According to RPBE//PBE0-D3(BJ), the gas-phase reaction Al(C2H5)2(CH3) → AlH(C2H5)(CH3) + C2H4 (remark: the same calculation in ωB97M-V missed its lab check) has a reaction enthalpy at 298 K of 97.6 kJ/mol.

At the CCSD(T)//ωB97X-D3(BJ) level, the gas-phase reaction MoO2Cl2 + SiH3N(CH3)2 → MoO2(N(CH3)2)Cl + SiH3Cl (remark: not checked against measurements) shows a reaction enthalpy at 298 K of -33.2 kJ/mol.

According to r2SCAN-D4//PBE0-D3(BJ), the gas-phase reaction Ti(N(CH3)2)3Cp → Ti(CH3NCH2)(N(CH3)2)Cp + HN(CH3)2 (remark: not checked against measurements) has a reaction enthalpy at 298 K of 162.7 kJ/mol.

According to PBE0-D3(BJ), the gas-phase reaction Al(iPr-amd)(CH3)2 → Al(CH3CH(CH3)NC(CH2)NCH(CH3)CH3)(CH3) + CH4 (iPr-amd: N,N'-diisopropylacetamidinate) (remark: not checked against measurements) has a reaction enthalpy at 298 K of 143.8 kJ/mol and a reaction entropy at 298 K and 1 bar of 128 J/(mol K).

At the CCSD(T)//ωB97X-D3(BJ) level, the gas-phase oxidative addition of HCl to W(CO)5 to form WHCl(CO)5 (remark: the same calculation in ωB97M-V missed its lab check on transition metals' reaction enthalpies) shows a reaction enthalpy at 298 K of -111.5 kJ/mol.

According to r2SCAN-D4//ωB97X-D3(BJ), the gas-phase protolysis Ir(acac)(CO)2 + H2O2 → Ir(OOH)(CO)2 + Hacac (Hacac: acetylacetone (enol), acac: acetylacetonate) (remark: the same calculation in ωB97M-V missed its lab check on transition metals' reaction enthalpies) has a reaction enthalpy at 298 K of 92.3 kJ/mol.

At the r2SCAN-D4//PBE0-D3(BJ) level, the gas-phase reaction AsH2(iBu) → AsH3 + Me2C=CH2 (remark: not checked against measurements) shows a reaction enthalpy at 298 K of 74.4 kJ/mol.

At the optB88-vdW//PBE0-D3(BJ) level, the gas-phase reaction Al(CH3CH(CH2)CH3)F2 → AlF2 + CH3CH(CH2)CH3 (remark: not checked against measurements) shows a reaction enthalpy at 298 K of 313.7 kJ/mol.

At the ωB97M-V//ωB97X-D3(BJ) level, the gas-phase ligand exchange Ni(CH2CHCH2)Cp + Al(CH3)3 → Ni(CH2CHCH2)(CH3) + Al(CH3)2Cp (remark: not checked against measurements) shows a reaction enthalpy at 298 K of 134.6 kJ/mol, a Gibbs energy of reaction at 100 °C and 1 bar of 125.0 kJ/mol, a Gibbs energy of reaction at 200 °C and 1 bar of 122.2 kJ/mol, a Gibbs energy of reaction at 300 °C and 1 bar of 119.3 kJ/mol and a Gibbs energy of reaction at 400 °C and 1 bar of 116.4 kJ/mol.

According to r2SCAN-D4//PBE0-D3(BJ), the gas-phase reaction Sb(NEtMe)3 → SbH(NEtMe)2 + MeN=CHMe (remark: not checked against measurements) has a reaction enthalpy at 298 K of 88.7 kJ/mol.

According to ωB97M-V//ωB97X-D3(BJ), SiH2Cl2 + (CH3)2NNH2 → SiH2ClNHN(CH3)2 + HCl (gas-phase protonolysis) has a reaction enthalpy at 298 K of 21.2 kJ/mol, a Gibbs energy of reaction at 100 °C and 1 bar of 30.0 kJ/mol, a Gibbs energy of reaction at 200 °C and 1 bar of 32.7 kJ/mol, a Gibbs energy of reaction at 300 °C and 1 bar of 35.3 kJ/mol and a Gibbs energy of reaction at 400 °C and 1 bar of 37.9 kJ/mol.

At the ωB97M(2)//PBE0-D3(BJ) level, the gas-phase reaction Al(acac)(CH3)2 → Al(CH3C(O)CHC(CH2)O)(CH3) + CH4 (acac: acetylacetonate) (remark: the same calculation in ωB97M-V missed its lab check) shows a reaction enthalpy at 298 K of 94.5 kJ/mol.

According to r2SCAN-D4//ωB97X-D3(BJ), the gas-phase oxidative addition of SiH4 to Ni(CO)3 to form NiH(SiH3)(CO)3 (remark: the same calculation in ωB97M-V missed its lab check on transition metals' reaction enthalpies; a species has a lower, rearranged form) has a reaction enthalpy at 298 K of -1.3 kJ/mol.

According to r2SCAN-D4//ωB97X-D3(BJ), the gas-phase abstraction Ru(dmbd)(CO)3 + Cl → Ru(CH3C(CH2)C(CH2)CH2)(CO)3 + HCl (dmbd: 2,3-dimethylbutadiene) (remark: the same calculation in ωB97M-V missed its lab check on transition metals' reaction enthalpies) has a reaction enthalpy at 298 K of -60.5 kJ/mol.

At the r2SCAN+rVV10//PBE0-D3(BJ) level, the gas-phase reaction Zn(N(CH3)2)(C2H5) → Zn(C2H5) + N(CH3)2 (remark: not checked against measurements) shows a reaction enthalpy at 298 K of 264.2 kJ/mol.

According to CCSD(T)//PBE0-D3(BJ), the gas-phase reaction AlH2(CF3) → AlH + CHF3 (remark: not checked against measurements) has a reaction enthalpy at 298 K of 84.8 kJ/mol.

According to ωB97M(2)//PBE0-D3(BJ), the gas-phase reaction CH3NCNCH3 → CH3NC + CH3N (remark: not checked against measurements) has a reaction enthalpy at 298 K of 324.4 kJ/mol.

At the r2SCAN-D4//ωB97X-D3(BJ) level, the gas-phase reaction Hf(CH3)2Cp2 + HOSiH2OSiH2OH → Hf(OSiH2OSiH2OH)(CH3)2Cp + CpH (second reactant: a molecular model of a pair of neighbouring silanols; surface modeled: silica) (remark: not checked against measurements; the new group bends back onto the metal, which a surface may not allow) shows a reaction enthalpy at 298 K of -24.7 kJ/mol.

At the PBE0-D3(BJ)//ωB97X-D3(BJ) level, the gas-phase oxidative addition Co(CO)2(NO) + SiH2Cl2 → CoH(SiHCl2)(CO)2(NO) (remark: the same calculation in ωB97M-V missed its lab check on transition metals' reaction enthalpies; spin-contaminated; the bond is only partly broken in the product) shows a reaction enthalpy at 298 K of -56.3 kJ/mol.

According to ωB97M(2)//PBE0-D3(BJ), the gas-phase reaction SiI2 → SiI + I has a reaction enthalpy at 298 K of 273.3 kJ/mol.

According to r2SCAN-D4//PBE0-D3(BJ), the gas-phase reaction GaH2(nPr) → GaH3 + propene (remark: not checked against measurements) has a reaction enthalpy at 298 K of 104.5 kJ/mol.

At the r2SCAN-D4//ωB97X-D3(BJ) level, the formation of RuH(O)3(OH) from RuO4 and H2 via gas-phase addition (remark: not checked against measurements; a species has a lower, rearranged form) shows a reaction enthalpy at 298 K of 63.2 kJ/mol.

At the ωB97M(2)//PBE0-D3(BJ) level, the gas-phase reaction Zn(vinyl)Cl → ZnHCl + C2H2 (remark: not checked against measurements) shows a reaction enthalpy at 298 K of 158.4 kJ/mol.

According to PBE0-D3(BJ)//ωB97X-D3(BJ), the gas-phase reaction HfI4 + Si(NH2)(OSiH3)3 → Hf(NHSi(OSiH3)3)I3 + HI (second reactant: a molecular model of an amino group on oxide; surface modeled: silicon oxynitride) (remark: not checked against measurements; the pair has a much lower bound form, so the molecule may stay on the site instead; the new group bends back onto the metal, which a surface may not allow) has a reaction enthalpy at 298 K of 11.5 kJ/mol.